Computed values

AlGa$_2$InO$_6$ (space group R$\bar{3}$, No. 148), (11$\bar{2}$0)-oriented surface, 10.3 Å slab by hybrid DFT (HSE06) → electron affinity 4.52 eV